compound, space group, system, functional, remark, result, observed
orthorhombic Ge8SiC, Imm2, "-3.6% biaxial strain in the (001) plane, other dimensions held", r2SCAN, -, N(E) within ~0.2 eV of EF 0.045 states/eV per atom; strain energy per atom 35.65 meV per atom; average in-plane stress (σxx + σyy)/2 (tensile > 0) -8.562 GPa, -
trigonal In6P3AsSb2, P3m1, -1% uniaxial strain along [1-100], r2SCAN+D3(BJ)-ATM+SOC, -, calculated VBM–CBM gap 0.00 eV, -
tetragonal SiGe7, P-4m2, -, GFN1-xTB (tight binding), -, volume 24.0 Å³ per atom, -
tetragonal RhCu, P4mm, on the lattice of PtCu, r2SCAN, -, N(E) within ~0.2 eV of EF 1.255 states/eV per atom; ħω_p (directional average) 4.767 eV; intraband plasma frequency ωp (E ∥ ab) 5.066 eV; Drude ħω_p (c-axis component) 4.103 eV; ρ0λ averaged over transport directions 7.670 10⁻¹⁶ Ω m²; in-plane ρ0 × λ (⊥ c) 6.551 10⁻¹⁶ Ω m², -
cubic LiNbRhGa, F-43m, -, PBEsol, without LO-TO splitting, highest-frequency Γ mode without LO–TO splitting 438 1/cm, -
rhombohedral Ta2BeCo3, R-3m, on the lattice of Ta2BeNb3, r2SCAN+rVV10, -, N(E) within ~0.2 eV of EF 0.688 states/eV per atom; spin polarisation in the vicinity of the Fermi level -25.61 %; maximum spin magnetic moment on a single atom 2.142 μ_B, -
Zr2PdAu, P4/mmm, -, PET-MAD-S 1.6 (machine-learned potential), without LO-TO splitting, highest-frequency Γ mode without LO–TO splitting 217 1/cm, -
Ba2Ca6ZnAg3, I4mm, -, r2SCAN, -, crystal density 3.738 g/cc; mean distance to the closest neighbouring atom 3.237 angstrom; length of lattice vector a 5.417 angstrom; c-axis lattice parameter 27.38 angstrom; average distance from Zn to its 8 nearest neighbors 3.308 angstrom; average distance from Ag to its 8 nearest neighbors 3.256 angstrom, -
cubic V6GeSn, Pm-3, -, PBEsol, -, formation energy per atom -0.24 eV atom⁻¹, -
Pd2CuSn2, P-3m1, -, HSE06, -, formation energy per atom -0.49 eV atom⁻¹, -
tetragonal PbCdSn2Sb4, I-4, -, r2SCAN-L, -, N(E) within ~0.2 eV of EF 0.314 states/eV per atom, -
trigonal Hf2Zr2C, P-3m1, -, HSE06, -, N(E) within ~0.2 eV of EF 0.468 states/eV per atom; VRH shear modulus G 77.77 GPa; polycrystalline Young's modulus (Hill) 192.4 GPa; C11 260.6 GPa; C12 72.89 GPa; C13 49.23 GPa, -
In2Ga2As3Sb, P3m1, -, r2SCAN, -, min. optical phonon freq. at Γ (imag. as negative) 30.73 1/cm, -
trigonal SiGeSb, P-3m1, -, optPBE-vdW, -, N(E) within ~0.2 eV of EF 0.056 states/eV per atom, -
rhombohedral CsIO3, R3m, -, PBEsol, -, formation energy per atom -1.08 eV atom⁻¹, "CsIO3 (phase not stated): formation enthalpy -526.3 kJ/mol, or -1.091 eV/atom (298 K)"
orthorhombic InAl2NAs2, Imm2, -, PET-OMat-S (machine-learned potential), -, volume 20.2 Å³ per atom, -
tetragonal NbPt, P4/nmm, -, LDA, -, volume 15.8 Å³ per atom, -
tetragonal MgYScPt2, I-4m2, +0.5% biaxial strain in the (001) plane, PET-OMat-S (machine-learned potential), without LO-TO splitting, highest-frequency Γ mode without LO–TO splitting 330 1/cm, -
tetragonal Hf5ZrAs8, I-4, -, PET-OMAD-S (machine-learned potential), -, B0 121 GPa, -
orthorhombic MgYGaSn, Pmmm, -, r2SCAN, -, N(E) within ~0.2 eV of EF 0.387 states/eV per atom; average vF 7.354 10⁵ m/s; ħω_p (directional average) 5.853 eV; ρ0λ averaged over transport directions 13.55 10⁻¹⁶ Ω m², -
rhombohedral AuInS2, R-3m, +2% uniaxial strain along [0001], r2SCAN, -, strain energy per atom 5.904 meV per atom; uniaxial stress σ (positive in tension) 4.004 GPa, -
CaTiIr2, P4/mmm, -, r2SCAN, -, crystal density 11.49 g/cc; mean distance to the closest neighbouring atom 2.735 angstrom; length of lattice vector a 3.076 angstrom; c-axis lattice parameter 7.216 angstrom; mean distance d_avg of the 5 nearest atoms from the Ir site 2.701 angstrom, -
AuCd-type MoIr, -, -3% uniaxial strain along [001], MVS, -, N(E) within ~0.2 eV of EF 0.625 states/eV per atom; average vF 6.287 10⁵ m/s, -
Pb7S2Se2Te3, C2/m, -, optB88-vdW, -, formation energy per atom -0.60 eV atom⁻¹, -
inverse Heusler Mn2FeAl, F-43m, -, HSE06, doubtful; without LO-TO splitting, highest-frequency Γ mode without LO–TO splitting 277 1/cm, -
cubic Mg2Si, -, -, LDA (VWN), -, calculated direct band gap 1.774 eV, smallest direct gap 2.17 eV
monoclinic Ag2ZnSiSe2S2, Pc, -, r2SCAN, -, static k value 9.1, -
hexagonal WN2, P-6m2, -1.2% biaxial strain in the (10-10) plane, PBEsol, -, calculated direct band gap 1.547 eV, -
trigonal Ca2SnTe3, P-3m1, -, PBEsol, -, formation energy per atom -1.17 eV atom⁻¹, -
tetragonal Hf4AgZn, P4/mmm, -, MACE-MPA-0 (machine-learned potential), -, min. optical phonon freq. at Γ (imag. as negative) 58.84 1/cm, -
monoclinic AlIn3P3Sb, Pm, -2.4% uniaxial strain along [100], PBEsol, -, strain energy per atom 2.500 meV per atom; uniaxial stress σ (positive in tension) -1.243 GPa, -
orthorhombic CGeSi4, Imm2, -, PBEsol, -, N(E) within ~0.2 eV of EF 0.077 states/eV per atom; VRH shear modulus G 67.28 GPa; polycrystalline Young's modulus (Hill) 167.6 GPa; Poisson's ratio from the Hill-averaged bulk and shear moduli 0.246; empirically estimated Vickers hardness 10.16 GPa; longitudinal wave velocity of the polycrystalline aggregate 7.808 km s⁻¹, -